Compound  Space group  Case  Method  Remark  Result
non-crystalline InGaZnO$_{4}$ formed by cooling at 270 kelvin per picosecond  -  In atom (neighbours O at 2.08, 2.11, 2.13, 2.16 and 2.18 Å; nearest metal Zn at 3.06 Å), defect-free, melt-quenched sample 4  r2SCAN ΔSCF  not checked against measurements; a learned potential made the glass  In 3d binding energy relative to the average for indium in the defect-free film 0.18 eV
[TiOF(H$_{2}$O)$_{4}$]+ in water  -  distorted octahedral structure, 2S + 1 = 1  B3LYP-D4/C-PCM with no outer waters  -  maximum harmonic vibrational wavenumber 3839 cm⁻¹
Si  -  copper at a substitutional site, charge 0, spin 1/2, about Cs symmetry, nucleus: Si with 3 Si at 2.34 to 2.37 Å and 1 Cu at 2.37 Å, with the most spin, mean of 2 alike  r2SCAN on HSE06 geometries  not the lowest state that a search found; not HSE06's ground state; may be spin-contaminated; sensitive to the k-mesh  site spin magnetisation (Voronoi-cell integration) 0.172 electrons
reaction SiH(CF$_{3}$)(g) → Si(CF$_{3}$)(g) + H(g)  -  -  ωB97M-V//ωB97X-D3(BJ)  not checked against measurements  bond dissociation energy at 0 K 3.30 eV
defect-free O site near the all-amorphous interface of Al$_{2}$O$_{3}$ on InGaZnO$_{4}$  -  3.9 Å into the amorphous InGaZnO4 from interface 2, total charge +1, reaction: O-H → H on another O, sought towards the channel's middle  r2SCAN + transition-state theory with a kT/h prefactor  one path at one site in one model; may include a change elsewhere in the stack; the products have a lower arrangement; not checked against measurements  log10 of the reverse-reaction rate per second with zero-point vibrational energy correction, 125 °C 4.8; log10 of the reverse-reaction rate per second with zero-point vibrational energy correction, 400 °C 8.4
sublimation Hf2(C6H15NSi)2(NMe2)4(s) → Hf2(C6H15NSi)2(NMe2)4(g) (C6H15NSi has SMILES CC(C)(C)[Si](C)(C)[N-2])  -  molecular solid crystallizing in P21/c, primitive cell containing 2 formula units  rev-vdW-DF2  this method missed its lab check on differences between like compounds; this functional's sublimation energies depend on the pseudopotentials  static sublimation energy without vibrational contributions 155.2 kJ mol⁻¹; estimated sublimation enthalpy ΔH$_{sub}$ at 298 K (static ΔE$_{sub}$ − 2RT) 150.2 kJ mol⁻¹; ΔE (crystal → unrelaxed gas-phase molecules) 159.5 kJ mol⁻¹; monomer relaxation energy E(optimized) − E(crystal geometry) -4.4 kJ mol⁻¹
V_O in a-In-Ga-Zn-O (In:Ga:Zn = 2:1:1)  -  electron chemical potential at the CBM, ½O$_{2}$ as the reservoir  DD-PBE0  a learned potential made the glass; not checked against measurements; some of its traps are shallow in r2SCAN, and may ionise in a larger cell  SD of E$_{form}$ over sites (charge state 0) 0.40 eV
gas-phase ion-pair formation e⁻ + RhCp → Rh⁺ + Cp⁻ + e⁻  -  -  CCSD(T)//ωB97X-D3(BJ)  not checked against measurements; an atom's spin-orbit lowering may be too small  reaction threshold energy from thermochemistry at 0 K 8.93 eV
dried non-crystalline SiO$_{2}$ featuring exposed, strained Si sites and free OH groups at an areal density of 1.4 nm⁻²  -  SnCl4 adsorbed, simulation cell cross-section 1.45 nm²  optB88-vdW//r2SCAN+rVV10  not checked against measurements; one patch of a glass that a learned potential made; the slab has a lower form  molecular adsorption energy (negative if bound) -0.94 eV
Y$_{2}$CoGa$_{8}$  P4/mmm, tetragonal  at the r2SCAN equilibrium geometry  r2SCAN+SOC + Boltzmann transport with a constant mean free path  the same calculation in r2SCAN missed its lab check; so anisotropic that a polycrystal's value can lie far from the mean  ordinary Hall coefficient R$_{0}$ at 295 K in a weak field parallel to a (negative for electron-like carriers) -2.72 ×10⁻¹⁰ m³/C; ordinary weak-field Hall coefficient at 295 K with the field along the c axis (negative for electron-like carriers) -3.46 ×10⁻¹⁰ m³/C; low-field ordinary Hall constant at 295 K, averaged over field directions (positive if hole-like) -2.97 ×10⁻¹⁰ m³/C
transition state of the gas-phase silylation CoCp2 + SiH4 → Co(SiH3)Cp + CpH  -  quartet path  ωB97X-D3(BJ)  -  absolute value of the imaginary frequency 1328 cm⁻¹; r_Co–H (extra reactant–reactant bond) 1.87 Å; Mayer bond order of the additional Co–H bond between the two reactants 0.20; overall charge on the first reactant's atoms by Hirshfeld (stockholder) partitioning 0.09 e; integrated spin density on the atoms of reactant 1 2.92
amorphous In-Ga-Zn-O (In:Ga:Zn = 3:1:2)  -  In atom (neighbours O at 2.11, 2.12, 2.12, 2.19, 2.30 and 2.33 Å; nearest metal Zn at 3.17 Å), defect-free, melt-quenched sample 3  r2SCAN ΔSCF  not checked against measurements; a learned potential made the glass  In 3d binding energy relative to the average for indium in the defect-free film -0.34 eV